* YCuS₂ (Pnma, orthorhombic): DFT (r2SCAN) net magnetic moment μ 0.00 μB per atom
* CaHgHf2O6 (Pmn21): r2SCANh net magnetic moment μ 0.00 μB per atom
* NaSmO₂ (Fd-3m, cubic): hybrid DFT (HSE06) (remark: 4f moments left out) net magnetic moment μ 0.00 μB per atom
* KI (P6₃/mmc, hexagonal): r2SCAN+rVV10 net magnetic moment μ 0.00 μB per atom
* YMnCo₄ (P6₃/mmc, hexagonal): DFT (r2SCAN) net magnetic moment μ 1.60 μB per atom
* Nb₃Ru₅B₂ (P4/mbm, tetragonal): DFT (r2SCAN) net magnetic moment μ 0.00 μB per atom
* LiBa2CuN2 (P42/mnm): DFT (r2SCAN) net magnetic moment μ 0.00 μB per atom
* Hg₂O (P2₁/c, monoclinic): DFT (PBEsol) net magnetic moment μ 0.00 μB per atom
* TmCuO₃ (P6₃/mmc, hexagonal): DFT (r2SCAN) (remark: 4f moments left out) net magnetic moment μ 0.00 μB per atom
* LiAlSiI₆Br₂ (P2₁3, cubic): DFT (r2SCAN) net magnetic moment μ 0.00 μB per atom
* CrV3O8 (C2/m): r2SCAN+U net magnetic moment μ 0.42 μB per atom
* Mg2TeSe (I-42d): DFT (PBE) net magnetic moment μ 0.00 μB per atom